Computed values

DFT-r2SCAN predicts that PbFCl-type CaHCl [P4/nmm] has a B/G ratio of 1.62, a longitudinal sound velocity of 5.66 km/s, a sound velocity v_T (shear mode) of 3.29 km/s, a mean sound speed of 3.65 km/s, a θ_Debye of 426 K and a κ_ph,min of 1.0 W/m-K.
DFT-r2SCAN gives Fe₄Co₃ [C2/m, #12] (remark: metallic, and in good metals electrons carry most of the heat) a B/G ratio of 1.79, a longitudinal sound velocity of 6.42 km/s, a sound velocity v_T (shear mode) of 3.63 km/s, a mean sound speed of 4.04 km/s, a θ_Debye of 533 K and a κ_ph,min of 1.5 W/m-K.
DFT-r2SCAN gives Sr₂ZnAsN [P2₁/m, #11] a B/G ratio of 1.59, a longitudinal sound velocity of 4.63 km/s, a sound velocity v_T (shear mode) of 2.71 km/s, a mean sound speed of 3.00 km/s, a θ_Debye of 316 K and a κ_ph,min of 0.70 W/m-K.
DFT-r2SCAN gives Pd₃Pt₂Al [Cmmm, #65] (remark: metallic, and in good metals electrons carry most of the heat) a B/G ratio of 3.27, a longitudinal sound velocity of 4.64 km/s, a sound velocity v_T (shear mode) of 2.16 km/s, a mean sound speed of 2.44 km/s, a θ_Debye of 296 K and a κ_ph,min of 0.83 W/m-K.
DFT-r2SCAN gives Sc5In [Cmmm] (remark: metallic, and in good metals electrons carry most of the heat) a B/G ratio of 1.55, a longitudinal sound velocity of 5.41 km/s, a sound velocity v_T (shear mode) of 3.19 km/s, a mean sound speed of 3.53 km/s, a θ_Debye of 365 K and a κ_ph,min of 0.79 W/m-K.
r2SCAN+rVV10 gives C₂₆H₃₆Cd₂N₂S₆ [P1̄, #2] a B/G ratio of 2.36, a longitudinal sound velocity of 3.36 km/s, a sound velocity v_T (shear mode) of 1.75 km/s, a mean sound speed of 1.96 km/s, a θ_Debye of 262 K and a κ_ph,min of 0.77 W/m-K.
DFT-r2SCAN predicts that ZnIn₂Ga₆ [P2/m, #10] (remark: metallic, and in good metals electrons carry most of the heat) has a B/G ratio of 4.11, a longitudinal sound velocity of 3.29 km/s, a sound velocity v_T (shear mode) of 1.41 km/s, a mean sound speed of 1.59 km/s, a θ_Debye of 176 K and a κ_ph,min of 0.47 W/m-K.
DFT-r2SCAN gives HfNbSn [I4/mmm, #139] (remark: metallic, and in good metals electrons carry most of the heat) a B/G ratio of 3.39, a longitudinal sound velocity of 4.27 km/s, a sound velocity v_T (shear mode) of 1.97 km/s, a mean sound speed of 2.22 km/s, a θ_Debye of 239 K and a κ_ph,min of 0.60 W/m-K.
DFT-r2SCAN predicts that V₄Ru₅Ir [C2/m, #12] (remark: metallic, and in good metals electrons carry most of the heat) has a B/G ratio of 2.25, a longitudinal sound velocity of 6.40 km/s, a sound velocity v_T (shear mode) of 3.38 km/s, a mean sound speed of 3.78 km/s, a θ_Debye of 472 K and a κ_ph,min of 1.3 W/m-K.
DFT-r2SCAN predicts that GdHg₃ [P6₃/mmc, #194] (remark: metallic, and in good metals electrons carry most of the heat) has a B/G ratio of 3.89, a longitudinal sound velocity of 2.60 km/s, a sound velocity v_T (shear mode) of 1.14 km/s, a mean sound speed of 1.29 km/s, a θ_Debye of 133 K and a κ_ph,min of 0.33 W/m-K.
r2SCAN+U predicts that Tl₂MnF₆ [Fm3̄m, #225] has a B/G ratio of 3.68, a longitudinal sound velocity of 2.30 km/s, a sound velocity v_T (shear mode) of 1.03 km/s, a mean sound speed of 1.16 km/s, a θ_Debye of 134 K and a κ_ph,min of 0.37 W/m-K.
r2SCAN+rVV10 predicts that BiInS₂ [R3̄m, #166] has a B/G ratio of 1.84, a longitudinal sound velocity of 3.39 km/s, a sound velocity v_T (shear mode) of 1.90 km/s, a mean sound speed of 2.12 km/s, a θ_Debye of 214 K and a κ_ph,min of 0.46 W/m-K.
DFT-r2SCAN gives MgAl₂GeN₄ [I4̄2m, #121] a B/G ratio of 1.72, a longitudinal sound velocity of 9.27 km/s, a sound velocity v_T (shear mode) of 5.30 km/s, a mean sound speed of 5.89 km/s, a θ_Debye of 787 K and a κ_ph,min of 2.2 W/m-K.
DFT-r2SCAN gives YbTi₂Al₂₀ [Fd3̄m, #227] (remark: metallic, and in good metals electrons carry most of the heat) a B/G ratio of 1.51, a longitudinal sound velocity of 7.08 km/s, a sound velocity v_T (shear mode) of 4.20 km/s, a mean sound speed of 4.65 km/s, a θ_Debye of 541 K and a κ_ph,min of 1.3 W/m-K.
r2SCAN+rVV10 gives La₆As₃P₂Te [C2/m, #12] (remark: metallic, and in good metals electrons carry most of the heat) a B/G ratio of 1.67, a longitudinal sound velocity of 4.72 km/s, a sound velocity v_T (shear mode) of 2.72 km/s, a mean sound speed of 3.02 km/s, a θ_Debye of 291 K and a κ_ph,min of 0.59 W/m-K.
DFT-r2SCAN gives Nb₂V₃Mo₆ [C2/m, #12] (remark: metallic, and in good metals electrons carry most of the heat) a B/G ratio of 2.87, a longitudinal sound velocity of 6.15 km/s, a sound velocity v_T (shear mode) of 3.00 km/s, a mean sound speed of 3.37 km/s, a θ_Debye of 404 K and a κ_ph,min of 1.1 W/m-K.